{"compound": "OH-covered a-SiO₂ with 4.1 OH sites per nm²", "system": "reaction O-H* + SiHCl3 → O-SiCl3* + H2 (first ligand exchange), 1.45 nm² cell", "method": "r2SCAN+rVV10", "remark": "one patch of a glass that a learned potential made", "zero-point energy correction to the activation barrier from the adsorbed state [eV]": -0.06, "ΔZPE (separated reactants → transition state) [eV]": -0.05, "ZPE correction to E_ads (before reaction) [eV]": 0.01, "change in zero-point energy from isolated reactants to isolated products [eV]": -0.22}